Computed values

Calculations on Ba2CaPt4Bi3 (space group P-4m2) with r2SCAN+rVV10 yield a bare Drude plasma energy of 3.20 eV, a minimum unscreened ħω_p over polarizations of 2.00 eV, a lowest plasmon frequency of 11.43 eV, a solar absorptance at zero transmittance of 50 %, a daylight transmittance of a 10 nm film of 32 % and a hyperbolic spectral bandwidth Δ(ħω) of 0.00 eV. Calculations on cubic IrSrLiH6 (space group F-43m) with r2SCAN yield a max. NQR freq. (H) of 0.065 MHz.